Relaxed structures from a DFT study of these cases:
- H2 adsorbed on a full inhibitor layer of 1,2,4-triazole (bound by triazole → C2H2N3* + ½ H2; 5.6 per nm²) on bare TiN(100)
- the reaction C2H2N3* + H2 → triazole + H* at a full inhibitor layer of 1,2,4-triazole (bound by triazole → C2H2N3* + ½ H2; 5.6 per nm²) on bare TiN(100)

They can include metastable forms and reference structures, such as a clean host or a free molecule. Learned potentials proposed many of the starting structures, and made any amorphous part.

A slab (C20H22N110Ti80), relaxed in r2SCAN+rVV10 with the first 80 atoms held:
232
Lattice="13.3585 0 0 0 13.3585 0 0 0 27.5" pbc="T T F"
N 0 0 6
N 6.679 0 6
Ti 4.676 0.668 6
Ti 11.355 0.668 6
N 2.672 1.336 6
N 9.351 1.336 6
Ti 0.668 2.004 6
Ti 7.347 2.004 6
N 5.343 2.672 6
N 12.023 2.672 6
Ti 3.34 3.34 6
Ti 10.019 3.34 6
N 1.336 4.008 6
N 8.015 4.008 6
Ti 6.011 4.676 6
Ti 12.691 4.676 6
N 4.008 5.343 6
N 10.687 5.343 6
Ti 2.004 6.011 6
Ti 8.683 6.011 6
N 0 6.679 6
N 6.679 6.679 6
Ti 4.676 7.347 6
Ti 11.355 7.347 6
N 2.672 8.015 6
N 9.351 8.015 6
Ti 0.668 8.683 6
Ti 7.347 8.683 6
N 5.343 9.351 6
N 12.023 9.351 6
Ti 3.34 10.019 6
Ti 10.019 10.019 6
N 1.336 10.687 6
N 8.015 10.687 6
Ti 6.011 11.355 6
Ti 12.691 11.355 6
N 4.008 12.023 6
N 10.687 12.023 6
Ti 2.004 12.691 6
Ti 8.683 12.691 6
Ti 0 0 8.112
Ti 6.679 0 8.112
N 4.676 0.668 8.112
N 11.355 0.668 8.112
Ti 2.672 1.336 8.112
Ti 9.351 1.336 8.112
N 0.668 2.004 8.112
N 7.347 2.004 8.112
Ti 5.343 2.672 8.112
Ti 12.023 2.672 8.112
N 3.34 3.34 8.112
N 10.019 3.34 8.112
Ti 1.336 4.008 8.112
Ti 8.015 4.008 8.112
N 6.011 4.676 8.112
N 12.691 4.676 8.112
Ti 4.008 5.343 8.112
Ti 10.687 5.343 8.112
N 2.004 6.011 8.112
N 8.683 6.011 8.112
Ti 0 6.679 8.112
Ti 6.679 6.679 8.112
N 4.676 7.347 8.112
N 11.355 7.347 8.112
Ti 2.672 8.015 8.112
Ti 9.351 8.015 8.112
N 0.668 8.683 8.112
N 7.347 8.683 8.112
Ti 5.343 9.351 8.112
Ti 12.023 9.351 8.112
N 3.34 10.019 8.112
N 10.019 10.019 8.112
Ti 1.336 10.687 8.112
Ti 8.015 10.687 8.112
N 6.011 11.355 8.112
N 12.691 11.355 8.112
Ti 4.008 12.023 8.112
Ti 10.687 12.023 8.112
N 2.004 12.691 8.112
N 8.683 12.691 8.112
Ti 4.672 0.674 10.227
Ti 11.351 0.671 10.216
Ti 0.675 2.011 10.22
Ti 7.359 1.989 10.231
N 5.355 2.67 10.25
Ti 3.356 3.349 10.223
Ti 6.027 4.674 10.218
Ti 12.692 4.674 10.24
Ti 2 6.017 10.249
N 6.686 6.673 10.25
Ti 4.668 7.349 10.215
Ti 0.668 8.678 10.246
Ti 7.34 8.671 10.223
N 5.331 9.352 10.248
Ti 3.319 10.035 10.236
Ti 10.025 10.014 10.232
Ti 6.003 11.342 10.231
Ti 12.69 11.367 10.225
N 10.678 12.022 10.248
Ti 8.666 12.676 10.224
N 0.004 0.006 10.252
N 2.676 1.342 10.256
N 9.351 1.33 10.257
N 12.022 2.675 10.252
Ti 10.02 3.343 10.254
N 1.346 4.014 10.256
N 8.026 4.001 10.263
N 4.009 5.348 10.251
N 10.692 5.343 10.275
Ti 8.698 6.006 10.258
N 13.357 6.677 10.269
Ti 11.354 7.349 10.252
N 2.666 8.02 10.261
N 9.349 8.012 10.265
N 12.027 9.354 10.259
N 1.326 10.694 10.266
N 8.011 10.673 10.255
N 4.004 12.03 10.261
Ti 2.005 12.697 10.252
N 6.67 13.349 10.256
N 11.343 0.667 12.195
N 0.684 2.01 12.202
N 6.027 4.666 12.199
N 4.665 7.354 12.193
N 4.663 0.718 12.275
N 7.372 1.939 12.272
N 3.406 3.374 12.264
N 12.72 4.63 12.289
N 11.339 7.394 12.309
N 0.685 8.651 12.302
N 7.295 8.651 12.27
N 10.052 10.044 12.291
N 3.306 10.074 12.277
N 6.017 11.3 12.287
N 12.662 11.41 12.271
N 8.627 12.647 12.271
Ti 0.002 0.025 12.385
Ti 9.351 1.312 12.387
Ti 2.679 1.354 12.381
Ti 5.37 2.68 12.373
Ti 12.026 2.668 12.38
N 10.029 3.322 12.43
Ti 1.365 4.011 12.377
Ti 8.034 3.994 12.387
Ti 10.69 5.344 12.398
Ti 4.022 5.358 12.384
N 2.016 6.012 12.434
N 8.682 6.01 12.436
Ti 0.004 6.666 12.391
Ti 6.684 6.664 12.377
Ti 2.665 8.021 12.391
Ti 9.345 8.017 12.387
Ti 5.321 9.342 12.37
Ti 12.025 9.363 12.376
Ti 1.315 10.716 12.393
Ti 8.004 10.658 12.373
Ti 3.993 12.037 12.382
Ti 10.673 12.026 12.368
N 1.996 12.713 12.442
Ti 6.668 13.328 12.375
N 9.67 0.557 14.399
N 12.986 0.736 14.375
N 12.384 1.974 14.363
N 2.389 2.103 14.395
N 6.098 2.989 14.396
N 1.766 3.33 14.384
N 7.338 3.589 14.383
N 4.748 5.707 14.373
N 11.414 5.696 14.433
N 5.976 6.33 14.356
N 12.653 6.295 14.433
N 3.375 8.428 14.392
N 8.969 8.721 14.411
N 4.614 9.034 14.381
N 12.696 9.738 14.402
N 8.326 9.939 14.412
N 0.557 10.38 14.425
N 4.701 12.4 14.395
N 10.285 12.682 14.374
N 5.953 12.978 14.412
C 12.186 2.283 15.647
C 6.293 6.523 15.638
C 10.339 12.284 15.647
C 13.09 0.409 15.665
C 9.417 0.791 15.689
C 2.567 1.812 15.686
C 5.833 2.754 15.684
C 1.622 3.666 15.668
C 7.703 3.66 15.662
C 4.441 5.574 15.665
C 11.079 5.59 15.719
C 12.947 6.495 15.718
C 3.004 8.426 15.673
C 9.147 8.417 15.698
C 4.873 9.336 15.655
C 12.387 9.513 15.681
C 8.175 10.259 15.699
C 0.866 10.488 15.718
C 4.363 12.26 15.676
C 6.247 13.14 15.704
H 7.203 7.015 15.942
H 10.785 11.349 15.945
H 7.171 0.219 16.043
H 3.035 0.897 16.016
H 8.94 1.695 16.032
H 4.913 2.304 16.019
H 11.74 3.216 15.954
H 8.643 4.085 15.969
H 1.134 4.577 15.977
H 3.536 5.093 16.003
H 10.144 5.163 16.04
H 0.504 6.96 16.04
H 9.639 7.511 16.016
H 2.065 8.019 16.005
H 11.479 9.015 15.982
H 5.79 9.81 15.965
H 7.709 11.177 16.021
H 3.433 11.813 15.984
H 0.154 12.832 15.994
H 1.78 10.937 16.064
N 12.609 1.342 16.489
N 2.118 2.759 16.512
N 6.81 3.146 16.507
N 5.371 6.067 16.484
N 3.894 8.986 16.492
N 8.668 9.34 16.536
N 13.308 9.966 16.537
N 5.288 12.705 16.528
N 9.801 13.16 16.497
N 11.999 6.07 16.558
H 3.937 3.67 18.435
H 4.581 4.044 18.433

A slab (C20H20N110Ti80), relaxed in r2SCAN+rVV10 with the first 80 atoms held:
230
Lattice="13.3585 0 0 0 13.3585 0 0 0 27.5" pbc="T T F"
N 0 0 6
N 6.679 0 6
Ti 4.676 0.668 6
Ti 11.355 0.668 6
N 2.672 1.336 6
N 9.351 1.336 6
Ti 0.668 2.004 6
Ti 7.347 2.004 6
N 5.343 2.672 6
N 12.023 2.672 6
Ti 3.34 3.34 6
Ti 10.019 3.34 6
N 1.336 4.008 6
N 8.015 4.008 6
Ti 6.011 4.676 6
Ti 12.691 4.676 6
N 4.008 5.343 6
N 10.687 5.343 6
Ti 2.004 6.011 6
Ti 8.683 6.011 6
N 0 6.679 6
N 6.679 6.679 6
Ti 4.676 7.347 6
Ti 11.355 7.347 6
N 2.672 8.015 6
N 9.351 8.015 6
Ti 0.668 8.683 6
Ti 7.347 8.683 6
N 5.343 9.351 6
N 12.023 9.351 6
Ti 3.34 10.019 6
Ti 10.019 10.019 6
N 1.336 10.687 6
N 8.015 10.687 6
Ti 6.011 11.355 6
Ti 12.691 11.355 6
N 4.008 12.023 6
N 10.687 12.023 6
Ti 2.004 12.691 6
Ti 8.683 12.691 6
Ti 0 0 8.112
Ti 6.679 0 8.112
N 4.676 0.668 8.112
N 11.355 0.668 8.112
Ti 2.672 1.336 8.112
Ti 9.351 1.336 8.112
N 0.668 2.004 8.112
N 7.347 2.004 8.112
Ti 5.343 2.672 8.112
Ti 12.023 2.672 8.112
N 3.34 3.34 8.112
N 10.019 3.34 8.112
Ti 1.336 4.008 8.112
Ti 8.015 4.008 8.112
N 6.011 4.676 8.112
N 12.691 4.676 8.112
Ti 4.008 5.343 8.112
Ti 10.687 5.343 8.112
N 2.004 6.011 8.112
N 8.683 6.011 8.112
Ti 0 6.679 8.112
Ti 6.679 6.679 8.112
N 4.676 7.347 8.112
N 11.355 7.347 8.112
Ti 2.672 8.015 8.112
Ti 9.351 8.015 8.112
N 0.668 8.683 8.112
N 7.347 8.683 8.112
Ti 5.343 9.351 8.112
Ti 12.023 9.351 8.112
N 3.34 10.019 8.112
N 10.019 10.019 8.112
Ti 1.336 10.687 8.112
Ti 8.015 10.687 8.112
N 6.011 11.355 8.112
N 12.691 11.355 8.112
Ti 4.008 12.023 8.112
Ti 10.687 12.023 8.112
N 2.004 12.691 8.112
N 8.683 12.691 8.112
Ti 4.672 0.674 10.227
Ti 11.351 0.671 10.216
Ti 0.675 2.011 10.22
Ti 7.359 1.988 10.231
N 5.355 2.67 10.249
Ti 3.356 3.349 10.223
Ti 6.027 4.674 10.218
Ti 12.692 4.673 10.24
Ti 1.999 6.017 10.25
N 6.686 6.673 10.25
Ti 4.668 7.349 10.215
Ti 0.668 8.678 10.247
Ti 7.34 8.671 10.223
N 5.331 9.352 10.248
Ti 3.318 10.035 10.236
Ti 10.025 10.014 10.232
Ti 6.003 11.341 10.231
Ti 12.69 11.367 10.225
N 10.679 12.022 10.248
Ti 8.666 12.676 10.224
N 0.004 0.006 10.252
N 2.676 1.342 10.256
N 9.35 1.33 10.257
N 12.022 2.675 10.253
Ti 10.02 3.343 10.255
N 1.346 4.014 10.257
N 8.026 4.001 10.263
N 4.009 5.348 10.251
N 10.692 5.343 10.275
Ti 8.697 6.007 10.257
N 13.357 6.677 10.27
Ti 11.354 7.348 10.252
N 2.666 8.02 10.261
N 9.349 8.012 10.265
N 12.026 9.353 10.26
N 1.326 10.694 10.266
N 8.011 10.673 10.255
N 4.004 12.029 10.261
Ti 2.005 12.697 10.251
N 6.67 13.349 10.256
N 11.343 0.667 12.195
N 0.684 2.01 12.202
N 6.027 4.666 12.199
N 4.665 7.355 12.193
N 4.663 0.719 12.275
N 7.372 1.939 12.272
N 3.405 3.374 12.264
N 12.72 4.629 12.289
N 11.339 7.394 12.309
N 0.684 8.651 12.303
N 7.295 8.651 12.271
N 10.052 10.044 12.291
N 3.306 10.074 12.277
N 6.017 11.3 12.286
N 12.662 11.41 12.27
N 8.627 12.647 12.271
Ti 0.002 0.025 12.384
Ti 9.351 1.312 12.387
Ti 2.678 1.353 12.382
Ti 5.369 2.679 12.372
Ti 12.026 2.668 12.38
N 10.029 3.322 12.43
Ti 1.365 4.011 12.377
Ti 8.033 3.996 12.388
Ti 10.689 5.343 12.398
Ti 4.022 5.358 12.383
N 2.016 6.012 12.433
N 8.682 6.01 12.437
Ti 0.004 6.665 12.391
Ti 6.684 6.665 12.378
Ti 2.665 8.021 12.39
Ti 9.345 8.017 12.387
Ti 5.321 9.342 12.37
Ti 12.025 9.363 12.376
Ti 1.315 10.716 12.393
Ti 8.005 10.658 12.373
Ti 3.992 12.037 12.382
Ti 10.673 12.026 12.368
N 1.996 12.713 12.443
Ti 6.668 13.328 12.374
N 9.671 0.558 14.399
N 12.986 0.736 14.374
N 12.385 1.974 14.363
N 2.385 2.103 14.397
N 6.097 2.986 14.393
N 1.764 3.331 14.385
N 7.334 3.591 14.386
N 4.748 5.708 14.371
N 11.412 5.694 14.431
N 5.976 6.33 14.357
N 12.651 6.294 14.433
N 3.375 8.428 14.392
N 8.969 8.72 14.411
N 4.614 9.034 14.381
N 12.695 9.738 14.402
N 8.327 9.939 14.412
N 0.557 10.381 14.425
N 4.702 12.401 14.396
N 10.286 12.682 14.373
N 5.955 12.976 14.411
C 12.202 2.29 15.647
C 6.291 6.522 15.64
C 10.347 12.288 15.647
C 13.104 0.415 15.665
C 9.425 0.795 15.689
C 2.585 1.825 15.688
C 5.831 2.742 15.679
C 1.642 3.679 15.668
C 7.696 3.658 15.666
C 4.438 5.575 15.663
C 11.074 5.588 15.716
C 12.941 6.495 15.72
C 3.004 8.425 15.672
C 9.147 8.416 15.698
C 4.873 9.336 15.655
C 12.388 9.513 15.681
C 8.178 10.26 15.699
C 0.866 10.487 15.718
C 4.365 12.26 15.677
C 6.252 13.135 15.703
H 7.201 7.013 15.947
H 10.794 11.353 15.945
H 7.178 0.213 16.04
H 3.055 0.911 16.019
H 8.95 1.699 16.033
H 4.914 2.283 16.008
H 11.76 3.224 15.956
H 8.631 4.089 15.979
H 1.158 4.593 15.975
H 3.531 5.098 15.996
H 10.139 5.16 16.035
H 0.496 6.964 16.044
H 9.639 7.51 16.016
H 2.065 8.018 16.004
H 11.479 9.016 15.982
H 5.789 9.81 15.966
H 7.714 11.178 16.022
H 3.435 11.816 15.987
H 0.171 12.839 15.993
H 1.781 10.936 16.064
N 12.633 1.352 16.489
N 2.152 2.781 16.512
N 6.803 3.134 16.506
N 5.366 6.067 16.485
N 3.894 8.986 16.492
N 8.671 9.341 16.536
N 13.308 9.966 16.537
N 5.294 12.702 16.528
N 9.814 13.166 16.498
N 11.992 6.069 16.558

A slab (C18H19N107Ti80), relaxed in r2SCAN+rVV10 with the first 80 atoms held:
224
Lattice="13.3585 0 0 0 13.3585 0 0 0 27.5" pbc="T T F"
N 0 0 6
N 6.679 0 6
Ti 4.676 0.668 6
Ti 11.355 0.668 6
N 2.672 1.336 6
N 9.351 1.336 6
Ti 0.668 2.004 6
Ti 7.347 2.004 6
N 5.343 2.672 6
N 12.023 2.672 6
Ti 3.34 3.34 6
Ti 10.019 3.34 6
N 1.336 4.008 6
N 8.015 4.008 6
Ti 6.011 4.676 6
Ti 12.691 4.676 6
N 4.008 5.343 6
N 10.687 5.343 6
Ti 2.004 6.011 6
Ti 8.683 6.011 6
N 0 6.679 6
N 6.679 6.679 6
Ti 4.676 7.347 6
Ti 11.355 7.347 6
N 2.672 8.015 6
N 9.351 8.015 6
Ti 0.668 8.683 6
Ti 7.347 8.683 6
N 5.343 9.351 6
N 12.023 9.351 6
Ti 3.34 10.019 6
Ti 10.019 10.019 6
N 1.336 10.687 6
N 8.015 10.687 6
Ti 6.011 11.355 6
Ti 12.691 11.355 6
N 4.008 12.023 6
N 10.687 12.023 6
Ti 2.004 12.691 6
Ti 8.683 12.691 6
Ti 0 0 8.112
Ti 6.679 0 8.112
N 4.676 0.668 8.112
N 11.355 0.668 8.112
Ti 2.672 1.336 8.112
Ti 9.351 1.336 8.112
N 0.668 2.004 8.112
N 7.347 2.004 8.112
Ti 5.343 2.672 8.112
Ti 12.023 2.672 8.112
N 3.34 3.34 8.112
N 10.019 3.34 8.112
Ti 1.336 4.008 8.112
Ti 8.015 4.008 8.112
N 6.011 4.676 8.112
N 12.691 4.676 8.112
Ti 4.008 5.343 8.112
Ti 10.687 5.343 8.112
N 2.004 6.011 8.112
N 8.683 6.011 8.112
Ti 0 6.679 8.112
Ti 6.679 6.679 8.112
N 4.676 7.347 8.112
N 11.355 7.347 8.112
Ti 2.672 8.015 8.112
Ti 9.351 8.015 8.112
N 0.668 8.683 8.112
N 7.347 8.683 8.112
Ti 5.343 9.351 8.112
Ti 12.023 9.351 8.112
N 3.34 10.019 8.112
N 10.019 10.019 8.112
Ti 1.336 10.687 8.112
Ti 8.015 10.687 8.112
N 6.011 11.355 8.112
N 12.691 11.355 8.112
Ti 4.008 12.023 8.112
Ti 10.687 12.023 8.112
N 2.004 12.691 8.112
N 8.683 12.691 8.112
N 0.007 0.009 10.25
Ti 4.696 0.666 10.211
Ti 11.358 0.672 10.219
N 2.675 1.339 10.238
Ti 0.662 2.035 10.209
Ti 7.362 1.995 10.232
N 5.349 2.671 10.244
Ti 3.344 3.366 10.221
N 1.344 4.017 10.222
Ti 6.026 4.672 10.222
Ti 12.7 4.672 10.243
N 4.008 5.347 10.25
Ti 1.993 6.008 10.238
Ti 4.667 7.342 10.22
Ti 0.67 8.681 10.249
Ti 7.34 8.669 10.227
N 5.332 9.349 10.248
Ti 3.323 10.035 10.233
Ti 10.025 10.015 10.233
Ti 6.005 11.338 10.231
Ti 12.686 11.365 10.223
Ti 1.997 12.676 10.246
Ti 8.668 12.678 10.226
N 9.355 1.332 10.26
N 12.02 2.676 10.262
Ti 10.024 3.345 10.262
N 8.025 4.001 10.273
N 10.689 5.343 10.278
Ti 8.688 6.005 10.263
N 6.682 6.672 10.258
N 13.354 6.679 10.273
Ti 11.35 7.347 10.253
N 2.666 8.018 10.264
N 9.347 8.011 10.267
N 12.026 9.352 10.261
N 1.325 10.689 10.266
N 8.013 10.673 10.258
N 4.005 12.029 10.26
N 10.68 12.025 10.253
N 6.679 13.348 10.251
N 11.365 0.677 12.205
Ti 2.675 1.346 12.226
N 0.722 2.029 12.223
N 6.018 4.664 12.201
N 4.662 7.356 12.199
N 4.667 0.712 12.253
N 7.373 1.94 12.274
N 12.714 4.631 12.276
N 11.336 7.394 12.31
N 0.687 8.648 12.305
N 7.291 8.653 12.278
N 10.054 10.044 12.292
N 3.304 10.078 12.272
N 6.016 11.302 12.29
N 12.664 11.412 12.27
N 8.637 12.649 12.284
Ti 0.006 0.015 12.37
Ti 9.353 1.319 12.387
Ti 5.351 2.666 12.358
Ti 12.038 2.666 12.399
N 3.367 3.338 12.356
N 10.027 3.323 12.442
Ti 1.375 4.01 12.441
Ti 8.019 3.986 12.407
Ti 4.009 5.343 12.378
Ti 10.676 5.344 12.403
N 2.012 6.02 12.401
N 8.672 6.008 12.445
Ti 6.666 6.66 12.396
Ti 13.357 6.668 12.398
Ti 2.673 8.021 12.395
Ti 9.336 8.014 12.389
Ti 5.327 9.348 12.369
Ti 12.021 9.363 12.378
Ti 1.317 10.714 12.396
Ti 8.014 10.661 12.378
Ti 3.998 12.044 12.384
Ti 10.675 12.032 12.376
N 2.002 12.714 12.426
Ti 6.677 13.327 12.367
H 1.454 3.918 14.172
N 4.689 5.678 14.347
N 9.71 0.605 14.391
N 13.142 0.755 14.366
N 12.508 1.977 14.4
N 6.027 2.956 14.362
N 7.26 3.566 14.417
N 11.396 5.694 14.422
N 5.904 6.32 14.391
N 12.645 6.268 14.428
N 3.4 8.442 14.403
N 8.958 8.709 14.412
N 4.623 9.078 14.373
N 12.697 9.729 14.4
N 8.371 9.955 14.418
N 0.549 10.39 14.425
N 4.704 12.489 14.411
N 10.338 12.738 14.386
N 5.988 12.99 14.392
C 0.373 0.63 15.559
C 12.776 2.477 15.61
C 5.667 2.745 15.629
C 4.282 5.58 15.614
C 4.856 9.464 15.629
C 9.7 0.99 15.669
C 7.526 3.673 15.721
C 11.099 5.485 15.705
C 12.994 6.34 15.712
C 6.12 6.561 15.687
C 9.147 8.4 15.696
C 3.013 8.5 15.678
C 12.396 9.487 15.678
C 8.274 10.292 15.707
C 0.858 10.495 15.719
C 4.361 12.465 15.701
C 10.649 12.493 15.661
C 6.305 13.211 15.67
H 0.932 13.107 15.831
H 4.73 2.28 15.897
H 12.422 3.443 15.934
H 3.348 5.104 15.878
H 5.756 9.985 15.917
H 7.26 0.259 15.968
H 9.265 1.924 15.987
H 10.171 5.032 16.015
H 0.587 6.729 16.035
H 6.999 7.078 16.043
H 9.599 7.469 16.005
H 2.082 8.082 16.024
H 11.495 8.976 15.976
H 7.861 11.235 16.031
H 11.161 11.596 15.975
H 3.401 12.113 16.041
H 8.423 4.14 16.093
H 1.775 10.942 16.065
N 0.166 1.67 16.366
N 10.261 0.104 16.495
N 6.577 3.167 16.51
N 12.059 5.874 16.547
N 5.142 6.117 16.48
N 3.879 9.132 16.474
N 8.738 9.353 16.538
N 13.31 9.951 16.535
N 5.325 12.894 16.52
